Calculated properties

Task: estimate the GGA-PBEsol result for HfZr2N3 [I4/mmm] (+1.6% uniaxial strain along [001]).
Answer: electronic DOS in a window of about ±0.2 eV centered on the Fermi energy 0.314 states/eV per atom, total energy per atom referenced to zero strain 4.816 meV atom⁻¹ and tension-positive uniaxial stress 8.185 GPa

Q: What does GGA-PBEsol give for KNaAl2Te4 [I422] (+3% uniaxial strain along [001], other dimensions held)?
A: The ⟨dNN⟩ is 2.878 Å, the shortest center-to-vertex distance in the Te coordination polyhedron is 2.663 Å and the maximum first-shell bond length around tellurium is 2.663 Å.

Q: What does GGA-PBEsol give for Fe2CoCu [Pmmm]?
A: The lattice constant a is 2.489 Å, the length of lattice vector b is 3.551 Å, the c lattice constant is 4.965 Å, the calculated density is 8.860 g/cm^3 and the ⟨dNN⟩ is 2.438 Å.

Task: estimate the GGA-PBE result for HgZnS2 [P3m1].
Answer: E_form -0.42 eV per atom

Q: What does PET-OMat-S (machine-learned potential) give for InBAsP [Pmm2] (remark: without LO-TO splitting)?
A: The top zone-centre optical mode is 580 cm-1.

Q: What does rev-vdW-DF2 give for NbWSTe3 [P3m1]?
A: The mean atomic volume is 23.9 Å3/atom.

Task: estimate the PET-OMAD-S (machine-learned potential) result for fluorite-type CoSi2 [Fm-3m] (-0.75% biaxial strain in the (111) plane).
Answer: lowest optical phonon frequency at Γ (imaginary shown as negative) 333.3 cm-1

Task: estimate the r²SCAN result for Sn2CO6 [C2].
Answer: calculated bandgap 2.35 eV

Task: estimate the MACE-MPA-0 (machine-learned potential) result for Sn2Ge2TeO [P4mm].
Answer: mean atomic volume 23.6 Å3/atom

Q: What does LDA give for CoAg [R-3m]?
A: The net spin moment is 0.83 μB per atom.

Task: estimate the GGA-PBE result for CrZnSSe [Cm] (remark: not the ground state).
Answer: E_form -0.47 eV per atom

Q: What does GGA-PBE give for CaCu2O2 [I41/amd] (at 10 GPa)?
A: The mean atomic volume is 12.2 Å3/atom.

Q: What does PET-OMat-S (machine-learned potential) give for Sr3Ir2S7 [C2/m]?
A: The E_form is -0.96 eV per atom.

Q: What does rigid-ion Morse (force field) give for LiNbO3-type MgSnO3 (-3% uniaxial strain along [0001])?
A: The lowest optical phonon frequency at Γ (imaginary shown as negative) is 190.1 cm-1.

Task: estimate the r²SCAN+rVV10 result for graphite (C) [P63/mmc] (+2% biaxial strain in the (0001) plane).
Answer: total energy per atom referenced to zero strain 26.80 meV atom⁻¹ and average in-plane stress (σxx + σyy)/2 (tensile > 0) 23.47 GPa

Q: What does GGA-PBE give for Ag10Cu2Sn3Sb [Pm]?
A: The mean atomic volume is 18.7 Å3/atom.

Q: What does GGA-PBE give for Ba3TaTi2O9 [P4/mmm] (at 6 GPa)?
A: The calculated bandgap is 0.00 eV.

Task: estimate the PW91 result for In2NSb [P3m1].
Answer: E_form 0.23 eV per atom

Task: estimate the GGA-PBEsol result for PbFCl-type SrFBr.
Answer: mean atomic volume 21.3 Å3/atom

Task: estimate the LDA result for an ultrathin sheet of NbW2S6 (+1.2% uniaxial strain along a shortest lattice vector).
Answer: lattice constant a 3.225 Å, length of lattice vector b 16.53 Å, ⟨dNN⟩ 2.387 Å, thickness d from the bottommost to the topmost atom 3.097 Å, shortest center-to-vertex distance in the Nb coordination polyhedron 2.424 Å and maximum first-shell bond length around niobium 2.444 Å

Q: What does MACE-MPA-0 (machine-learned potential) give for In5AlP6 [P-4m2] (-2.4% uniaxial strain along [001])?
A: The total energy per atom referenced to zero strain is 2.345 meV atom⁻¹ and the tension-positive uniaxial stress is -1.187 GPa.

Task: estimate the PBE+D3(BJ) result for ScB3N4 [Pmm2].
Answer: mean atomic volume 9.9 Å3/atom

Task: estimate the HSE result for ScGaO3 [R32] (on the lattice of ScAlO3).
Answer: calculated bandgap 5.95 eV

Task: estimate the GGA-PBEsol result for WMoCo3Ru3 [P-6m2].
Answer: electronic DOS in a window of about ±0.2 eV centered on the Fermi energy 0.828 states/eV per atom